Calculated properties

We ran r2SCAN+rVV10 on CrIn15Sb8P8 [C2] and found that its modulus of elasticity in shear is 24 GPa and its Young's modulus E is 62 GPa.
When tetragonal NiZn is calculated with r2SCAN, the modulus of elasticity in shear is 71 GPa and the Young's modulus E is 186 GPa.
We ran r2SCAN on Ba₁₂La₇TmTi₈Nb₈O₆₀ [P3m1, #156] and found that its average volume per atom is 13.4 Å^3/atom.
We ran PBEsol on Mg₄Ni₅Sb₄ [R3m, #160] and found that its density is 6.64 g cm⁻³, its energy above the convex hull of competing phases is 13 meV atom⁻¹ and its D(E_F) is 0.45 per eV per atom.
When BeAl₂GeN₄ [I4̄2m, #121] is calculated with the study of doping limits (r2SCAN, against HSE06's band edges), the n-type doping limit below the conduction band minimum is 1.41 eV and the p-type pinning energy relative to the VBM is 2.18 eV.
When Ti₄MoIr₃ (1 0 4) [I4/mmm, #139] is calculated with r2SCAN, the E_surf is 2.69 J m⁻².
We ran r2SCAN on a neutral missing Sc atom (V_Sc) in Sc₂PtSi [Amm2, #38] (Sc-rich limit) and found that its E_f is 3.28 eV.
When CaB₂C₄ [Amm2, #38] is calculated with r2SCAN+rVV10, the bulk modulus is 148 GPa.
When MgZn2-type KAg₂ (compare: elements) is calculated with RPBE, the bandgap computed using the RPBE functional is 0.00 eV.
We ran a search for surface states (r2SCAN) on chalcopyrite CdSiAs₂ (remark: may differ on a face or cut of like energy) and found that its calculated extent of unoccupied surface states into the band gap is 0.22 eV, its calculated extension of filled surface states into the gap from the valence band edge is 0.00 eV and its calculated part of the energy gap E_g taken up by surface states is 0.22 eV.
We ran r2SCAN on La₂Cu₇Al₃ (1 0 1̄) [P2/m, #10] and found that its E_surf is 1.28 J m⁻².
When TmMg₇ (0 0 1) [Cmcm, #63] is calculated with RPBE (remark: on (001), next to Mg and Tm), the RPBE dissociative adsorption energy of H₂ (adjacent fragments) is -0.94 eV.
We ran r2SCAN on Ni₇AsP₂ [I4/mmm, #139] and found that its average volume per atom is 11.5 Å^3/atom.
When LaNi6Si4 [P-6m2] is calculated with r2SCAN, the modulus of elasticity in shear is 75 GPa and the Young's modulus E is 197 GPa.
We ran the study of a defect in DD-RSH-CAM (with r2SCAN's lattice and size correction) on a missing O atom (V_O) in Mg₂InTaO₆ [R3, #146] and found that its depth of the defect donor level below the conduction band edge (DD-RSH-CAM functional) is 3.22 eV and its DD-RSH-CAM depth of the defect's deepest level from the nearer band edge is 3.22 eV.
When the (121) surface of Zr3Co4Ge4 [Immm] is calculated with r2SCAN, the r²SCAN adsorption energy E_ads of molecularly adsorbed H₂ is -0.46 eV.